Compound, System, Functional, Remark, Result
an isolated pair of neutral As and Xe atoms, "lowest electronic state found, head-on collision, by centre-of-mass energy", scalar-relativistic MP2, not checked against measurements, minimum interatomic separation R_min in a collision at 1 eV 2.763 Å; minimum interatomic separation R_min in a collision at 3 eV 2.227 Å; minimum interatomic separation R_min in a collision at 10 eV 1.831 Å; minimum interatomic separation R_min in a collision at 30 eV 1.525 Å; minimum interatomic separation R_min in a collision at 100 eV 1.195 Å; minimum interatomic separation R_min in a collision at 300 eV 0.922 Å
an isolated pair of neutral Ni and Tl atoms, "lowest electronic state found, head-on collision, by centre-of-mass energy", scalar-relativistic LDA, not checked against measurements, minimum interatomic separation R_min in a collision at 300 eV 0.893 Å; minimum interatomic separation R_min in a collision at 1000 eV 0.663 Å; minimum interatomic separation R_min in a collision at 3000 eV 0.4877 Å
Hf + Hf system (two neutral atoms in free space), "head-on approach along the lowest potential curve found, at the stated c.m. energy", scalar-relativistic ωB97M-V, not checked against measurements, minimum interatomic separation R_min in a collision at 300 eV 0.969 Å; minimum interatomic separation R_min in a collision at 1000 eV 0.748 Å; minimum interatomic separation R_min in a collision at 3000 eV 0.571 Å
an isolated pair of neutral Cl and La atoms, "lowest electronic state found, head-on collision, by centre-of-mass energy", scalar-relativistic PBE0, not checked against measurements, minimum interatomic separation R_min in a collision at 1 eV 1.848 Å; minimum interatomic separation R_min in a collision at 3 eV 1.785 Å; minimum interatomic separation R_min in a collision at 10 eV 1.639 Å; minimum interatomic separation R_min in a collision at 30 eV 1.422 Å; minimum interatomic separation R_min in a collision at 100 eV 1.133 Å; minimum interatomic separation R_min in a collision at 300 eV 0.850 Å
isolated S⁰–Ba⁰ atom pair, "head-on approach along the lowest potential curve found, at the stated c.m. energy", scalar-relativistic CCSD(T), not checked against measurements, minimum interatomic separation R_min in a collision at 1 eV 1.927 Å; minimum interatomic separation R_min in a collision at 3 eV 1.850 Å; minimum interatomic separation R_min in a collision at 10 eV 1.676 Å; minimum interatomic separation R_min in a collision at 30 eV 1.438 Å; minimum interatomic separation R_min in a collision at 100 eV 1.142 Å; minimum interatomic separation R_min in a collision at 300 eV 0.849 Å
isolated O⁰–Te⁰ atom pair, "head-on approach along the lowest potential curve found, at the stated c.m. energy", scalar-relativistic Hartree-Fock, not checked against measurements, minimum interatomic separation R_min in a collision at 1000 eV 0.4738 Å; minimum interatomic separation R_min in a collision at 3000 eV 0.3057 Å
isolated Li⁰–Ca⁰ atom pair, "head-on approach along the lowest potential curve found, at the stated c.m. energy", scalar-relativistic PBE0, not checked against measurements, minimum interatomic separation R_min in a collision at 1 eV 2.226 Å; minimum interatomic separation R_min in a collision at 3 eV 1.741 Å; minimum interatomic separation R_min in a collision at 10 eV 1.262 Å; minimum interatomic separation R_min in a collision at 30 eV 0.958 Å; minimum interatomic separation R_min in a collision at 100 eV 0.642 Å; minimum interatomic separation R_min in a collision at 300 eV 0.4192 Å
an isolated pair of neutral P and Au atoms, "lowest electronic state found, head-on collision, by centre-of-mass energy", scalar-relativistic CCSD(T), not checked against measurements, minimum interatomic separation R_min in a collision at 1 eV 1.748 Å; minimum interatomic separation R_min in a collision at 3 eV 1.669 Å; minimum interatomic separation R_min in a collision at 10 eV 1.510 Å; minimum interatomic separation R_min in a collision at 30 eV 1.307 Å; minimum interatomic separation R_min in a collision at 100 eV 1.056 Å; minimum interatomic separation R_min in a collision at 300 eV 0.829 Å
isolated Cl⁰–Ar⁰ atom pair, "head-on approach along the lowest potential curve found, at the stated c.m. energy", scalar-relativistic Hartree-Fock, not checked against measurements, minimum interatomic separation R_min in a collision at 1000 eV 0.4482 Å; minimum interatomic separation R_min in a collision at 3000 eV 0.2868 Å
an isolated pair of neutral Tc and Pt atoms, "lowest electronic state found, head-on collision, by centre-of-mass energy", scalar-relativistic Hartree-Fock, not checked against measurements, minimum interatomic separation R_min in a collision at 300 eV 0.963 Å; minimum interatomic separation R_min in a collision at 1000 eV 0.732 Å; minimum interatomic separation R_min in a collision at 3000 eV 0.536 Å
isolated Cr⁰–Nb⁰ atom pair, "head-on approach along the lowest potential curve found, at the stated c.m. energy", scalar-relativistic MP2, "not checked against measurements; far from CCSD(T), as second order isn't enough", minimum interatomic separation R_min in a collision at 10 eV 1.292 Å; minimum interatomic separation R_min in a collision at 30 eV 1.176 Å
isolated Ar⁰–In⁰ atom pair, "head-on approach along the lowest potential curve found, at the stated c.m. energy", scalar-relativistic ωB97M-V, not checked against measurements, minimum interatomic separation R_min in a collision at 1000 eV 0.588 Å; minimum interatomic separation R_min in a collision at 3000 eV 0.3972 Å
isolated Cr⁰–Zr⁰ atom pair, "head-on approach along the lowest potential curve found, at the stated c.m. energy", scalar-relativistic r²SCAN, not checked against measurements; r2SCAN's free Zr atom has a configuration that isn't the lowest in CCSD(T), minimum interatomic separation R_min in a collision at 1 eV 1.647 Å; minimum interatomic separation R_min in a collision at 3 eV 1.556 Å; minimum interatomic separation R_min in a collision at 10 eV 1.408 Å; minimum interatomic separation R_min in a collision at 30 eV 1.227 Å; minimum interatomic separation R_min in a collision at 100 eV 1.002 Å
an isolated pair of neutral He and Co atoms, "lowest electronic state found, head-on collision, by centre-of-mass energy", scalar-relativistic MP2, not checked against measurements, minimum interatomic separation R_min in a collision at 1000 eV 0.2203 Å; minimum interatomic separation R_min in a collision at 3000 eV 0.1198 Å
isolated Sb⁰–Cs⁰ atom pair, "head-on approach along the lowest potential curve found, at the stated c.m. energy", scalar-relativistic ωB97M-V, not checked against measurements, minimum interatomic separation R_min in a collision at 1000 eV 0.748 Å; minimum interatomic separation R_min in a collision at 3000 eV 0.536 Å
isolated Cr⁰–Au⁰ atom pair, "head-on approach along the lowest potential curve found, at the stated c.m. energy", scalar-relativistic LDA, not checked against measurements, minimum interatomic separation R_min in a collision at 1 eV 1.810 Å; minimum interatomic separation R_min in a collision at 3 eV 1.728 Å; minimum interatomic separation R_min in a collision at 10 eV 1.564 Å; minimum interatomic separation R_min in a collision at 30 eV 1.354 Å; minimum interatomic separation R_min in a collision at 100 eV 1.091 Å; minimum interatomic separation R_min in a collision at 300 eV 0.865 Å
an isolated pair of neutral Cu and Kr atoms, "lowest electronic state found, head-on collision, by centre-of-mass energy", scalar-relativistic Hartree-Fock, not checked against measurements, minimum interatomic separation R_min in a collision at 1 eV 2.370 Å; minimum interatomic separation R_min in a collision at 3 eV 1.916 Å; minimum interatomic separation R_min in a collision at 10 eV 1.577 Å; minimum interatomic separation R_min in a collision at 30 eV 1.303 Å; minimum interatomic separation R_min in a collision at 100 eV 1.022 Å; minimum interatomic separation R_min in a collision at 300 eV 0.804 Å
isolated Ar⁰–Se⁰ atom pair, "head-on approach along the lowest potential curve found, at the stated c.m. energy", scalar-relativistic MP2, not checked against measurements, minimum interatomic separation R_min in a collision at 1000 eV 0.528 Å
an isolated pair of neutral Xe and Au atoms, "lowest electronic state found, head-on collision, by centre-of-mass energy", scalar-relativistic CCSD(T), not checked against measurements, minimum interatomic separation R_min in a collision at 1 eV 2.329 Å; minimum interatomic separation R_min in a collision at 3 eV 2.105 Å; minimum interatomic separation R_min in a collision at 10 eV 1.838 Å; minimum interatomic separation R_min in a collision at 30 eV 1.579 Å; minimum interatomic separation R_min in a collision at 100 eV 1.292 Å; minimum interatomic separation R_min in a collision at 300 eV 1.042 Å
isolated F⁰–Xe⁰ atom pair, "head-on approach along the lowest potential curve found, at the stated c.m. energy", scalar-relativistic MP2, not checked against measurements, minimum interatomic separation R_min in a collision at 1 eV 1.810 Å; minimum interatomic separation R_min in a collision at 3 eV 1.644 Å; minimum interatomic separation R_min in a collision at 10 eV 1.418 Å; minimum interatomic separation R_min in a collision at 30 eV 1.196 Å; minimum interatomic separation R_min in a collision at 100 eV 0.955 Å; minimum interatomic separation R_min in a collision at 300 eV 0.725 Å
isolated V⁰–Sb⁰ atom pair, "head-on approach along the lowest potential curve found, at the stated c.m. energy", scalar-relativistic MP2, not checked against measurements, minimum interatomic separation R_min in a collision at 1000 eV 0.611 Å; minimum interatomic separation R_min in a collision at 3000 eV 0.428 Å
isolated Ne⁰–Ru⁰ atom pair, "head-on approach along the lowest potential curve found, at the stated c.m. energy", scalar-relativistic CCSD(T), not checked against measurements, minimum interatomic separation R_min in a collision at 1 eV 2.064 Å; minimum interatomic separation R_min in a collision at 3 eV 1.767 Å; minimum interatomic separation R_min in a collision at 10 eV 1.450 Å; minimum interatomic separation R_min in a collision at 30 eV 1.192 Å; minimum interatomic separation R_min in a collision at 100 eV 0.915 Å; minimum interatomic separation R_min in a collision at 300 eV 0.682 Å
isolated Zn⁰–W⁰ atom pair, "head-on approach along the lowest potential curve found, at the stated c.m. energy", scalar-relativistic CCSD(T), not checked against measurements, minimum interatomic separation R_min in a collision at 300 eV 0.871 Å
an isolated pair of neutral N and In atoms, "lowest electronic state found, head-on collision, by centre-of-mass energy", scalar-relativistic r²SCAN, not checked against measurements, minimum interatomic separation R_min in a collision at 1000 eV 0.4442 Å; minimum interatomic separation R_min in a collision at 3000 eV 0.2852 Å